{"formula": "La2Fe2CoPtB4", "sg": "C222, No. 21", "xc": "DFT-PBEsol", "remark": "doubtful: it relaxed to a cell whose proportions differ from the given one's by over 8%", "bulk modulus B [GPa]": 142}